First-principles data

compound; space group; case; theory; remark; formation energy per atom [eV per atom]; experiment
WTa3STe7; Pm; -; MACE-MPA-0 (machine-learned potential); doubtful: it includes the strain energy of another functional's geometry; -0.38; -
YAlO3; Pnma; -; optB88-vdW; -; -3.73; formation enthalpy = -1813.4 kJ/mol (perovskite, 298 K)
GaIn₄Sb₂As₃; R3m; -; PET-OMat-S (machine-learned potential); -; -0.18; -
ZnPbO₂; Pmma; -; rVV10; -; -1.18; -
V₂Nb₃N₅; R3̄m; -; GGA-PBE; doubtful: it includes the strain energy of another functional's geometry; -0.96; -
PbNaI₃; Pm3̄m; -; GGA-PBE; -; -0.85; -
HfZrNbN3; P-3m1; P-3m1 order with 33% unlike pairs; SCAN; doubtful: it includes the strain energy of another functional's geometry; -1.68; -
ordered Sn₀.₅Si₀.₅C₂; P3m1; -; GGA-PBEsol; doubtful: it includes the strain energy of another functional's geometry; 0.90; -
Al₂TiHf₃C₂; P3̄m1; P-3m1 order with 17% unlike pairs; GGA-PBE; doubtful: it includes the strain energy of another functional's geometry; -0.70; -
MoNbS₃Se; P3m1; -; rev-vdW-DF2; doubtful: it includes the strain energy of another functional's geometry; -1.00; -
ZrHfSi₂O₈; I4̄m2; -; GGA-PBE; -; -3.18; -
SnCdS₂; P4mm; -; LDA; doubtful: it includes the strain energy of another functional's geometry; -0.31; -
MoGeSi; P4mm; -; MACE-MPA-0 (machine-learned potential); -; -0.31; -
Nb₂Hf₂CN₃; Pm; -; GGA-PBEsol; -; -1.46; -
AlGa₂Sb₂As; P3m1; -; WC; doubtful: it includes the strain energy of another functional's geometry; -0.20; -
NiNbSi; F4̄3m; -; GGA-PBEsol; -; -0.42; -
ZrHf4N5; Immm; -; r²SCAN; doubtful; -1.99; -
MoSeTe; Pm; -; SevenNet-0 (machine-learned potential); doubtful: it includes the strain energy of another functional's geometry; -0.52; -
VRh3; Pm-3m; -; SevenNet-0 (machine-learned potential); -; -0.34; -
HgCdSeTe; P3m1; -; GGA-PBE; -; -0.37; -
ReWS₃Se; -; 2D sheet; MACE-MPA-0 (machine-learned potential); -; -0.57; -
NbZrSe₂Te₂; P2/m; -; GGA-PBE; doubtful: it includes the strain energy of another functional's geometry; -0.81; -
beta-In2Se3; R-3m; -; PET-OMat-S (machine-learned potential); doubtful: it includes the strain energy of another functional's geometry; -0.47; In2Se3 (hexagonal): formation enthalpy = -343 kJ/mol
GeSi5N8; I-4; -; GGA-PBE; -; -0.82; -